Calculated properties

v2-sregTM run on Zr2Ti5N7 [I4/mmm], Ti-site W (WTi) (site 3 of 3), dopant: W, 20% finished: density of states within about 0.4 eV of the Fermi energy = 0.453 states/eV per atom
GGA-PBEsol run on Cr2Pd9Sb [P4/mmm], neutral vacant Cr site (VCr), cell size N_atoms = 24 finished: density of states within about 0.4 eV of the Fermi energy = 1.019 states/eV per atom, spin polarization around the Fermi energy = 36.63 %, net spin magnetisation per cell = 7.65 μ_B, maximum atom-resolved spin moment = 2.853 μ_B